Computed values

Al2Hf5C3 [#166], neutral Hf self-interstitial, 30-atom cell, μi = μi(pure element) | DFT (PBE) (remark: doubtful) | E_form 1.39 eV
Mo3B2 [P4/mbm], (100) surface, 6.0 Å film | DFT-LDA (remark: doubtful: it includes the strain energy of another functional's geometry) | surface energy per unit area 3.74 J m-2
WTaO4(010) slab [#65], slab thickness = 14.1 Å | r2SCAN meta-GGA | work function 4.91 eV
Li3TlK2I3Br3 [#8] | PET-MAD-S 1.6 (machine-learned potential) (remark: doubtful: the cell and its end members may not have kept one structure) | ΔE_mix vs. R3m TlLiIBr and R3m KLiIBr 0.514 meV atom⁻¹